Computed values

η-AuSn4 (space group Ccce), (010) surface, 5.9 Å film
functional: DFT-HSE06
work function φ: 3.75 eV